DFT-PBE gives zinc oxide (uniaxial strain ∥ [1-100]: +1.6%, transverse dimensions constant) a strain energy of 1.849 meV atom⁻¹ and a uniaxial stress (+ tensile, − compressive) of 2.976 GPa. SevenNet-0 (machine-learned potential) gives scandium tantalate in P2$_1$ (+1.5% biaxial strain parallel to (100)) a strain energy of 5.536 meV atom⁻¹ and an avg. in-plane stress (+ = tension) of 5.173 GPa. GFN1-xTB (tight binding) predicts that NiSi2 in Fm-3m (+1.5% biaxial strain in the (001) plane) has a strain energy of -0.223 meV atom⁻¹ and an avg. in-plane stress (+ = tension) of 0.150 GPa. DFT (LDA) predicts that Na$_2$TaNbO$_6$ in P4/mmm (uniaxially strained by +2.4% along [110]) has a strain energy of 5.158 meV atom⁻¹ and a uniaxial stress (+ tensile, − compressive) of 5.774 GPa.